Calculated properties

PBEsol gives Ga2Al3As5 (Cm) a min. optical phonon freq. at Γ (imag. as negative) of 69.07 1/cm.
PBEsol gives hexagonal SrAuP (P$\bar{6}$m2) a min. optical phonon freq. at Γ (imag. as negative) of 48.32 1/cm.
MACE-MPA-0 (machine-learned potential) gives orthorhombic Sr$_{2}$Zn$_{3}$O$_{5}$ (Immm) a min. optical phonon freq. at Γ (imag. as negative) of 62.03 1/cm.
PBEsol predicts that tetragonal SrMnPdAs$_{2}$ (I$\bar{4}$m2) has a min. optical phonon freq. at Γ (imag. as negative) of 70.34 1/cm.
MACE-MPA-0 (machine-learned potential) predicts that orthorhombic SrCaHgAs$_{2}$ (Cmc2$_{1}$) has a min. optical phonon freq. at Γ (imag. as negative) of 43.89 1/cm.
PBEsol gives rhombohedral Sc$_{4}$PdCu$_{2}$Ga (R$\bar{3}$m) a min. optical phonon freq. at Γ (imag. as negative) of 69.91 1/cm.
PBEsol predicts that RhPd2In6 (P-3m1) has a min. optical phonon freq. at Γ (imag. as negative) of 41.56 1/cm.
MACE-MPA-0 (machine-learned potential) gives orthorhombic Ag$_{2}$SiSeTe$_{2}$ (Cmc2$_{1}$) a min. optical phonon freq. at Γ (imag. as negative) of 23.79 1/cm.